First-principles data

[HSE06] Sn8HfPb7Te16 in C2/m: calculated energy gap = 0.00 eV
[r2SCAN+rVV10] Sn2Ca3O7 in Cmc21: incompressibility = 151 GPa
[r2SCAN] Ca2Pd6Sb in Fm-3m, (110) surface: workfunction = 4.08 eV
[r2SCAN+U+rVV10] neodymium chromite in Pnma, (100) facet, against: GaAs (remark: 4f levels left out): semilocal ionisation potential IP = E_vac − EV = 5.63 eV, electron affinity χ from a semilocal functional = 2.67 eV
[r2SCAN] MoNb4Ta4 in I4/mmm, (100) facet: surface formation energy = 2.63 J/m2
[r2SCAN+rVV10] BiNa2Rb in Pmmn, (012) facet (remark: perhaps lowered by a distortion): surface formation energy = 0.31 J/m2
[r2SCAN] Zr3Er4O12 in P-1, (01-2) facet: surface formation energy = 1.05 J/m2
[r2SCAN+rVV10] rutile SnO2 in P42/mnm: incompressibility = 213 GPa; vs expt.: bulk modulus 212.3 GPa (adiabatic)
[r2SCAN] inverse spinel nickel ferrite in Imma, (110) facet: r2SCAN E_ads(CH4, molecular) = -0.11 eV
[RPBE] Zn15Nd2Ge2 in R-3m, (11-20) facet (remark: relaxed again to a volume 8% larger than its try's): RPBE-calculated hydrogen adsorption energy ΔE_H* = -0.18 eV, RPBE-calculated sulfur adsorption energy ΔE_S* = -2.19 eV, ΔE_H* − ΔE_S* (RPBE) = 2.01 eV
[r2SCAN] Cu2Ni3Tb in P6/mmm, (20-21) facet, no spin: workfunction = 4.03 eV
[r2SCAN] AlAgCa2 in Cmcm: calculated energy gap = 0.00 eV